1. CuTiZr in Imma: DFT-LDA (remark: doubtful: it includes the strain energy of another functional's geometry) formation energy per atom -0.02 eV atom⁻¹
2. LaNaS₂ in R3m: r2SCAN+rVV10 (remark: doubtful: it includes the strain energy of another functional's geometry) formation energy per atom -2.12 eV atom⁻¹
3. AuKPRb in P2₁/m: GGA-PBEsol formation energy per atom -0.46 eV atom⁻¹
4. Al₄CaCd in F-43m: HSE (remark: doubtful: it includes the strain energy of another functional's geometry) formation energy per atom -0.05 eV atom⁻¹
5. Al₂Bi₃In in Imm2: AM05 (remark: doubtful: it includes the strain energy of another functional's geometry) formation energy per atom 0.10 eV atom⁻¹
6. Cd₂PbS₃ in P6₃mc: r2SCAN+rVV10 formation energy per atom -0.69 eV atom⁻¹
7. Ag₄Ga₂SiSnSr₂ in C2: optPBE-vdW formation energy per atom -0.29 eV atom⁻¹
8. Al₂Ga₂In₃P₇ in Imm2: HSE formation energy per atom -0.49 eV atom⁻¹
9. I₇InPbSn in Cm: rev-vdW-DF2 formation energy per atom -0.89 eV atom⁻¹
10. TaNbMo2P4 in Pmm2: r²SCAN formation energy per atom -0.87 eV atom⁻¹
11. BiClSe in P3m1: r2SCAN+D4 formation energy per atom -0.78 eV atom⁻¹
12. AsP3Te6 in Cm: rVV10 formation energy per atom 0.11 eV atom⁻¹
13. B₆Ti₂V in P6/mmm: DFT-LDA formation energy per atom -1.03 eV atom⁻¹
14. CdCl₆InTl in P312: LAK (remark: doubtful: it includes the strain energy of another functional's geometry) formation energy per atom -1.50 eV atom⁻¹
15. Na2CdSnS4 in I-4: DFT-LDA (remark: doubtful: it includes the strain energy of another functional's geometry) formation energy per atom -0.84 eV atom⁻¹
16. AgRh2Si in P4/mmm: MACE-MPA-0 (machine-learned potential) formation energy per atom -0.47 eV atom⁻¹
17. chalcopyrite As₂CdSi in I-42d: DFT-LDA formation energy per atom -0.09 eV atom⁻¹ [expt.: formation enthalpy = -74.5 kJ/mol]
18. CaCs₂Se₄Th in P2/m: GGA-PBEsol formation energy per atom -1.68 eV atom⁻¹
19. HfRu₃Zr₂ in P4/mmm: AM05 (remark: doubtful: it includes the strain energy of another functional's geometry) formation energy per atom -0.66 eV atom⁻¹
20. Ag₂AlCa₃ in Cmmm: WC formation energy per atom -0.30 eV atom⁻¹
21. CaCuNiSi in P-6m2: GGA-PBEsol formation energy per atom -0.45 eV atom⁻¹
22. SrZn3Ga in I4mm: r2SCAN+SOC (remark: doubtful: it includes the strain energy of another functional's geometry) formation energy per atom -0.33 eV atom⁻¹
23. Ca₂CdRh₃ in R-3m: PET-OMat-S (machine-learned potential) formation energy per atom -0.36 eV atom⁻¹
24. AgCsSe in P4/nmm: GGA-PBEsol formation energy per atom -0.65 eV atom⁻¹